First-principles data

* Sn2Cu3Ag3 (Pm), -1% isotropic strain within the (001) plane: DFT-PBE maximum first-shell bond length around copper 3.373 Å, strain perpendicular to the (001) plane 1.811 %
* BiPbPd (I4mm), +1% isotropic strain within the (001) plane: optB88-vdW volume 27.1 Å³/atom
* NbC (columbium carbide) (P-6m2), fixed NbN cell: DFT-PBEsol near-Fermi-level density of states (DOS, window half-width ≈ 0.2 eV) 0.713 states/eV per atom, mean magnitude of the group velocity on the Fermi surface 4.140 10⁵ m/s, Voigt–Reuss–Hill shear modulus 131.1 GPa, VRH-averaged elastic modulus E 351.1 GPa, elastic modulus C11 591.0 GPa, elastic modulus C12 259.5 GPa; vs observed: unstrained NbC (Fm-3m): shear modulus = 167 GPa (average shear modulus), Young's modulus = 580 GPa
* GaFe2N3 (Imm2), +2.4% equibiaxial strain in (100), other strain components zero: SevenNet-0 (machine-learned potential) E(ε) − E(0) 10.11 meV/atom, average in-plane stress (σxx + σyy)/2 (tensile > 0) 5.895 GPa
* Cd2SbPTe6 (Cm): PBEsol+D3(BJ) near-Fermi-level density of states (DOS, window half-width ≈ 0.2 eV) 0.382 states/eV per atom
* Pb4SSeTe2 (Pmm2), +1.6% equibiaxial strain in (010), other strain components zero: DFT-PBEsol (remark: doubtful: the gap is so narrow that the bands may be inverted) hole eff. mass (directional harmonic avg.) 0.105 m_0
* Co2RhRu (Cm), +1% isotropic strain within the (010) plane: DFT-PBEsol near-Fermi-level density of states (DOS, window half-width ≈ 0.2 eV) 1.318 states/eV per atom, mean magnitude of the group velocity on the Fermi surface 2.699 10⁵ m/s, spin polarisation of the electronic states near the Fermi level -0.08 %, largest atomic spin magnetic moment 1.456 μ_B
* TiHfPb2O6 (P4mm): DFT-PBEsol (remark: doubtful) electron effective mass 0.95 m_0
* AuLiH2O2 (Pm): DFT-PBEsol volume 10.1 Å³/atom
* LaNbO4 (lanthanum orthoniobate) (P-4m2): DFT-PBEsol (remark: doubtful) electron effective mass 0.65 m_0
* WSeTe, sheet: DFT-PBEsol calculated energy band gap 1.47 eV
* HfSiO4 (hafnium(IV) silicate) (Cmmm): GW (G₀W₀@PBE) calculated energy band gap 3.87 eV; vs observed: HfSiO4 (amorphous): band gap = 6.0 eV